Simulation summary

crystal	symmetry	system	theory	mean ¹⁹F NMR shift [ppm]
BaPtF4	I4/mcm	element: F	an NMR calculation (GIPAW in r²SCAN-L, calibrated on measured shifts)	-346